First-principles data

[optB88-vdW] Li3Al2(0001) [R-3m], film 14.0 angstroms in thickness: work function = 4.4 eV
[MACE-MPA-0+D3(BJ) (machine-learned potential)] scandium aluminate [C2/m]: formation energy = -3.4 eV per atom